Calculated properties

We ran HSE06 hybrid DFT on a (11-20) slab of Pb<sub>3</sub>Mg<sub>2</sub>S<sub>3</sub>Se<sub>2</sub> (space group R-3m, rhombohedral) (film thickness 8.0 Å) and found that its nearest-neighbor distance averaged over all atoms is 2.589 Å, its distance between the top and bottom atomic planes of the slab is 6.917 Å and its separation of the closest pair of atoms is 2.435 Å.
When a (1 0 0) slab of NbGeAs (space group P4/nmm, tetragonal) (film thickness 7.1 Å) is calculated with r2SCAN meta-GGA, the nearest-neighbor distance averaged over all atoms is 2.609 Å, the distance between the top and bottom atomic planes of the slab is 5.599 Å and the separation of the closest pair of atoms is 2.574 Å.
When a thin (110)-oriented layer of Al<sub>7</sub>Ag<sub>3</sub> (roughly 12 Å in thickness, a {551} face of the cubic parent, outermost aluminum substituted with tin) is calculated with DFT (PBEsol), the nearest-neighbor distance averaged over all atoms is 2.765 Å, the thickness d from the bottommost to the topmost atom is 12.36 Å and the substituent–host nearest-neighbor distance in the film is 2.898 Å.
When a (10-10) slab of Zn<sub>3</sub>PtY<sub>3</sub>Si<sub>2</sub> (space group P-62m, hexagonal) (film thickness 17.6 Å) is calculated with r2SCAN meta-GGA, the nearest-neighbor distance averaged over all atoms is 2.701 Å, the distance between the top and bottom atomic planes of the slab is 16.68 Å and the separation of the closest pair of atoms is 2.596 Å.
When a (1 1 0) slab of GaInAuCa (space group Cmc2<sub>1</sub>, orthorhombic) (film thickness 12.5 Å) is calculated with r2SCAN meta-GGA, the nearest-neighbor distance averaged over all atoms is 2.784 Å, the distance between the top and bottom atomic planes of the slab is 11.56 Å and the separation of the closest pair of atoms is 2.634 Å.
When a (0 0 1) slab of NbRhO<sub>4</sub> (space group P2/c, monoclinic) (film thickness 10.2 Å) is calculated with HSE06 hybrid DFT, the nearest-neighbor distance averaged over all atoms is 1.898 Å, the distance between the top and bottom atomic planes of the slab is 9.431 Å and the separation of the closest pair of atoms is 1.811 Å.
We ran r2SCAN meta-GGA on a (1 0 1) slab of Sn<sub>2</sub>AlNb<sub>5</sub> (space group I4/mcm, tetragonal) (film thickness 9.2 Å) and found that its nearest-neighbor distance averaged over all atoms is 2.727 Å, its distance between the top and bottom atomic planes of the slab is 7.743 Å and its separation of the closest pair of atoms is 2.599 Å.
When a (1 1 0) slab of ZnRhRuTi (space group F-43m, cubic) (film thickness 8.5 Å) is calculated with r2SCAN meta-GGA, the nearest-neighbor distance averaged over all atoms is 2.520 Å, the distance between the top and bottom atomic planes of the slab is 6.708 Å and the separation of the closest pair of atoms is 2.482 Å.
When a (0 0 1) slab of W<sub>6</sub>NbTa<sub>5</sub> (space group Immm, orthorhombic) (film thickness 6.8 Å) is calculated with r2SCAN meta-GGA, the nearest-neighbor distance averaged over all atoms is 2.761 Å, the distance between the top and bottom atomic planes of the slab is 4.525 Å and the separation of the closest pair of atoms is 2.751 Å.
When a (1 0 0) slab of NiCr<sub>5</sub>S<sub>8</sub> (space group P-1, triclinic) (film thickness 10.1 Å) is calculated with DFT (PBEsol) (remark: not the ground state), the nearest-neighbor distance averaged over all atoms is 2.258 Å, the distance between the top and bottom atomic planes of the slab is 7.891 Å and the separation of the closest pair of atoms is 2.138 Å.
When a thin (010)-oriented layer of InPt<sub>2</sub>Y (film thickness ~9 Å, plane indexed on the ordered lattice, Ga replacing the outermost In atoms) is calculated with DFT (PBEsol), the nearest-neighbor distance averaged over all atoms is 2.657 Å, the thickness d from the bottommost to the topmost atom is 6.362 Å and the substituent–host nearest-neighbor distance in the film is 2.516 Å.
We ran r2SCAN meta-GGA on the (100) surface of CaNi4Sb2 (space group P42/mnm) (7.5 Å film) and found that its nearest-neighbor distance averaged over all atoms is 2.482 Å, its distance between the top and bottom atomic planes of the slab is 7.801 Å and its separation of the closest pair of atoms is 2.335 Å.
When a (0 1 0) slab of VZrHfN<sub>3</sub> (space group Imm2, orthorhombic) (film thickness 4.4 Å) is calculated with r2SCAN meta-GGA, the nearest-neighbor distance averaged over all atoms is 2.128 Å, the distance between the top and bottom atomic planes of the slab is 2.571 Å and the separation of the closest pair of atoms is 2.079 Å.
We ran HSE06 hybrid DFT on the (010) surface of BaMgF4 (space group Cmcm) (14.4 Å film) and found that its nearest-neighbor distance averaged over all atoms is 2.076 Å, its distance between the top and bottom atomic planes of the slab is 12.47 Å and its separation of the closest pair of atoms is 1.922 Å.
We ran r2SCAN meta-GGA on the (11-20) surface of HgGaSbTe (space group R3m) (11.1 Å film) and found that its nearest-neighbor distance averaged over all atoms is 2.666 Å, its distance between the top and bottom atomic planes of the slab is 9.524 Å and its separation of the closest pair of atoms is 2.595 Å.
When the (001) surface of MgZnS2 (space group Pnma) (20.6 Å film) is calculated with HSE06 hybrid DFT, the nearest-neighbor distance averaged over all atoms is 2.351 Å, the distance between the top and bottom atomic planes of the slab is 18.95 Å and the separation of the closest pair of atoms is 2.301 Å.